{"compound": "P4 Rh6 Sc1", "space_group": "P-6", "method": "r2SCAN", "shortest Rh–P distance [Å]": 2.23, "shortest Sc–P distance [Å]": 2.87}
{"compound": "Cl4 K2 Sn1", "space_group": "Cmmm", "method": "r2SCAN+rVV10", "ΔH_f [eV per atom]": -1.80}
{"compound": "Co1 Ga1 Hf1 Pd1", "space_group": "F-43m", "method": "r2SCAN", "unscreened Drude plasma frequency ħω_p [eV]": 3.58, "lowest-energy plasmon [eV]": 14.48, "percentage of solar radiation absorbed by an opaque slab [%]": 50, "VLT (10 nm film) [%]": 27, "interband ε_2 averaged over 800–2500 nm": 24}
{"compound": "Al1 Cu1 Y1", "space_group": "Pnma", "method": "r2SCAN", "orbital-resolved DOS at E_F for Y 4d (eV⁻¹ per Y atom)": 0.95, "orbital-resolved DOS at E_F for Cu 3d (eV⁻¹ per Cu atom)": 0.13, "orbital-resolved DOS at E_F for Al 3p (eV⁻¹ per Al atom)": 0.57}
{"compound": "Br8 Na1 Tc2", "space_group": "P-1", "method": "r2SCAN+rVV10", "electron effective mass in a direction tilted 14 degrees from the a axis [m_0]": 2.7, "electron effective mass along a direction 6° from [011] [m_0]": 7.6}
{"compound": "Hf1 N2 Ti3", "space_group": "P-3m1", "method": "r2SCAN", "interband ε_2 averaged over 800–2500 nm": 22}
{"compound": "Al3 Ca2 F3 O12 Sr7", "space_group": "P1", "method": "HSE06", "calculated E_g (with SOC) [eV]": 6.03}
{"compound": "Ce2 Mn1 Se6 Tl2", "space_group": "C2/m", "method": "HSE06", "calculated E_gap [eV]": 1.14}
{"compound": "Al1 B4 Na3 O9", "space_group": "P21/m", "method": "r2SCAN", "m_e* at 18° from c [m_0]": 0.65, "electron effective mass perpendicular to that direction [m_0]": 0.55}
{"compound": "Al2 C1 Ni1 Sc3", "space_group": "Fd-3m", "method": "r2SCAN", "average net Bader charge per Sc atom [e]": 1.56, "average net Bader charge per Ni atom [e]": -2.53, "average net Bader charge per Al atom [e]": 0.09, "average net Bader charge per C atom [e]": -2.35}
{"compound": "B1 Gd2 I5 Sc2", "space_group": "C2/m", "method": "r2SCAN+rVV10", "shortest Sc–B distance [Å]": 2.34, "shortest Gd–B distance [Å]": 2.63, "shortest Sc–I distance [Å]": 2.97, "shortest Gd–I distance [Å]": 3.12}
{"compound": "LaPd8Au4", "space_group": "I4/mmm", "method": "r2SCAN", "average Bader volume of La [Å^3]": 20.9, "average Bader volume of Pd [Å^3]": 17.1, "average Bader volume of Au [Å^3]": 17.6}
{"compound": "Cd1 Cl6 K2 Tl2", "space_group": "C2/m", "method": "r2SCAN+rVV10", "electric field gradient V_zz at K [×10²¹ V/m²]": 1.02, "η_Q(K)": 0.95, "magnitude of e²qQ/h at the K site [MHz]": 1.49, "position of the highest-frequency peak in the potassium NQR spectrum [MHz]": 0.849, "electric field gradient V_zz at Tl [×10²¹ V/m²]": -4.34, "η_Q(Tl)": 0.91}
{"compound": "MgPd5As", "space_group": "P4/mmm", "method": "r2SCAN", "CIELAB lightness L*": 82, "colour parameter a*": 2, "CIELAB b*": 3, "CIELAB chroma C*": 4}
{"compound": "Cu1 Pd4 Sn1", "space_group": "C2/m", "method": "r2SCAN", "plasma frequency [eV]": 6.05, "rms electron group velocity at E_F [×10⁵ m/s]": 7.44, "bulk resistivity × electron mean free path [×10⁻¹⁶ Ω m²]": 10.4, "minimum plasma energy ħω_p [eV]": 5.61, "largest principal plasma frequency [eV]": 6.31, "resistivity–mean free path product along the best axis [×10⁻¹⁶ Ω m²]": 9.69}
{"compound": "Ca5MnPb3", "space_group": "P63/mcm", "method": "r2SCAN", "logarithmic derivative of the magnetic moment with respect to volume": 0.19, "bulk modulus of elasticity [GPa]": 35.3}
{"compound": "Bi1 Sb1 Sc2 Zr2", "space_group": "I4mm", "method": "r2SCAN", "wavelength of the dip in R(λ) [nm]": 520, "reflectivity at the dip [%]": 37}
{"compound": "Sc2MgCo", "space_group": "P4/mmm", "method": "r2SCAN", "Sc magnetic moment [μB]": -0.13, "Mg magnetic moment [μB]": 0.07, "Co magnetic moment [μB]": 1.45}
{"compound": "Ba2AlV2F11", "space_group": "P32", "method": "r2SCAN+U", "net magnetization [Bohr magnetons per atom]": 0.00}
{"compound": "As1 K2 Tl1", "space_group": "P21/m", "method": "r2SCAN+rVV10", "ΔH_f [eV per atom]": -0.43}
{"compound": "Ca3Mg3In2Ga", "space_group": "P-62m", "method": "r2SCAN", "R(450 nm) [%]": 62, "R(550 nm) [%]": 59, "R(633 nm) [%]": 66, "R(650 nm) [%]": 66}
{"compound": "H1 N2 P1", "space_group": "P2/c", "method": "r2SCAN", "second-order elastic constant C44 [GPa]": 55.5, "second-order elastic constant C55 [GPa]": 64.4, "second-order elastic constant C66 [GPa]": 74.5, "second-order elastic constant C15 [GPa]": 9.0, "second-order elastic constant C25 [GPa]": -12.7, "second-order elastic constant C35 [GPa]": 16.2}
{"compound": "C4H8N16O2", "space_group": "P-1", "method": "r2SCAN+rVV10", "VB1–VB2 splitting [eV]": 0.01}
{"compound": "Ga2 Mg1 Rh1", "space_group": "P21/c", "method": "r2SCAN", "second-order elastic constant C44 [GPa]": 60.3, "second-order elastic constant C55 [GPa]": 66.1, "second-order elastic constant C66 [GPa]": 53.2, "second-order elastic constant C15 [GPa]": 2.0, "second-order elastic constant C25 [GPa]": 10.2, "second-order elastic constant C35 [GPa]": 19.3}
{"compound": "F4 H1 Li5", "space_group": "R-3m", "method": "r2SCAN", "in-plane (ab) hole effective mass [m_0]": 1.1}
{"compound": "CaV2Al20", "space_group": "Fd-3m", "method": "r2SCAN", "R(450 nm) [%]": 68, "R(550 nm) [%]": 67, "R(633 nm) [%]": 67, "R(650 nm) [%]": 68}
{"compound": "Br6 Eu1 Fr2 K1", "space_group": "Fm-3m", "method": "r2SCAN+rVV10", "electron effective mass [m_0]": 4.70}
{"compound": "Pt2 Ru1", "space_group": "Cmcm", "method": "r2SCAN", "nearest-neighbour spacing d(Ru–Ru) [Å]": 2.67, "shortest Ru–Pt distance [Å]": 2.69, "nearest-neighbour spacing d(Pt–Pt) [Å]": 2.71}
{"compound": "Bi4 Ca2 Sb1", "space_group": "I4/mmm", "method": "r2SCAN+rVV10", "Im ε_inter at ħω = 3 eV": 5.3, "Im ε_inter at ħω = 5 eV": 6.2}
{"compound": "Ba1 Br8 Ce1 Na2", "space_group": "P2/m", "method": "r2SCAN+rVV10", "hole mass along an axis tilted 9° from [101] [m_0]": 0.53, "hole mass along an axis tilted 9° from [10−1] [m_0]": 6.3}
{"compound": "Ca4 Ga3 Pd4", "space_group": "C2/c", "method": "r2SCAN", "cell volume per atom [Å3/atom]": 20.9}
{"compound": "AgHIBr", "space_group": "R3m", "method": "r2SCAN+rVV10", "in-plane (ab) hole effective mass [m_0]": 0.82, "m*_h,∥c [m_0]": 9.0}